Q: What does vdW-DF-cx give for a (101) slab of Ni₂B (space group #140) (d_slab = 4.8 Å) (remark: doubtful: it includes the strain energy of another functional's geometry)?
A: The surface energy γ is 2.75 J/m².